Calculated properties

binary-encounter-Bethe (BEB) theory on G0W0 levels//ωB97X-D3(BJ) run on gaseous HfCp2(OMe)2, name: bis(cyclopentadienyl)dimethoxohafnium (remark: not checked against measurements) finished: peak total electron-impact ionization cross section = 39.0 Å², electron energy at the peak of the ionization cross section = 74 eV
binary-encounter-Bethe (BEB) theory on G0W0 levels//ωB97X-D3(BJ) run on gaseous SeMe(OtBu), name: (tert-butoxo)(methyl)selenium (remark: this method missed its lab check) finished: peak total electron-impact ionization cross section = 21.1 Å²
binary-encounter-Bethe (BEB) theory on G0W0 levels//ωB97X-D3(BJ) run on gaseous GaCl2(NMe2), name: dichloro(dimethylamido)gallium (remark: this method missed its lab check) finished: peak total electron-impact ionization cross section = 17.4 Å²
binary-encounter-Bethe (BEB) theory on Hartree-Fock orbitals with an ωB97M-V threshold run on gaseous BMe(NH2), name: amido(methyl)boron (remark: this method missed its lab check) finished: peak total electron-impact ionization cross section = 7.63 Å²